Computed values

Compound; Theory; Result
As-doped a-Ti0.33Si0.67/Si contact (sample 1, dopant on Si site 3 in plane 2, with 4 Si neighbors); a tunnelling model on r²SCAN (VASP, relaxed); log10 of the specific contact resistivity in Ω·cm² -9.29
Mo Σ13(510) grain boundary; PET-MAD (a learned potential); excess free volume 0.165 angstrom
Al-on-Ge defect in atomic layer 5 (site 3, next to 3 Ge and 1 Si atoms) of the Si0.5Ge0.5/amorphous Ti0.50(Si,Ge)0.50 junction, sample 9; r²SCAN (VASP, relaxed); "energy change on segregation from the bulk -0.274 eV; n-SBH change 1.00 eV; dopant-induced volume change ΔV -2.25 Å3"
Sn-doped a-Ti0.50Si0.50/Si contact (sample 11, dopant on Si site 1 in plane 3, with 4 Si neighbors); DFT (r2SCAN); "dopant-induced volume change ΔV 7.40 Å3; residual energy following removal of the dopant impurity -6e-05 eV; residual volume change after dopant removal (absolute value) 0.084 Å3"
a Σ7(123) grain boundary in Cu with O in hole 1; PET-MAD (a learned potential); "ΔE_seg per defect -0.86 eV; grain-boundary energy γ_GB 0.348 J/m2; excess free volume 0.528 angstrom"
formation of H3Si–Al(NH2)–SH from Al(NH2) and H3Si–SH by insertion; CCSD(T) at the basis limit; "binding energy of the pre-reaction complex 10.00 kJ mol⁻¹; barrier to insertion 60.36 kJ mol⁻¹; product energy relative to separated reactants -154.47 kJ mol⁻¹"
B-doped a-Ti0.50Si0.50/Si contact (sample 9, dopant on Si site 4 in plane 4, with 4 Si neighbors); a tunnelling model on r²SCAN (VASP, relaxed); log10 of the specific contact resistivity in Ω·cm² -9.14
In-doped a-Ti0.50Si0.50/Si contact (sample 4, dopant on Si site 2 in plane 2, with 4 Si neighbors); r²SCAN (VASP, relaxed, spin orbit: False); "energy change on segregation from the bulk -1.10 eV; n-SBH change 0.225 eV; dopant-induced volume change ΔV 5.70 Å3"
oxygen adlayer on a Pd(111) slab strained by -4.8%; HSE06 (our DFT code); "ΔE_ads(O, θ = 1/4 ML) -0.509 eV; ΔWF at 1/4 ML coverage 0.57 eV"
O_ads on Ir/Pt(111) capped with one monolayer of Ti (strain = +0.6%); HSE06 (our DFT code, layers: 4); "ΔE_ads(O, θ = 1/4 ML) -7.08 eV; ΔWF at 1/4 ML coverage 0.30 eV"
Pb hopping along Si⁰-Sn(for Si²⁺)-O at a rough Si(001)/SiO2 interface (entry 7: Si-Si 2.40 Å, Si-O-Si 132°); r²SCAN (CP2K, relaxed); "formation energy referenced to the atom in crystalline Si 0.885 eV; E_final − E_initial for the jump -1.46 eV"
Σ3 (111) twin boundary in iridium with phosphorus replacing the host atom at one spacious site per 2 boundary unit cells; PET-MAD (a learned potential); "ΔE_seg per defect -0.601 eV; excess free volume 1.11 angstrom"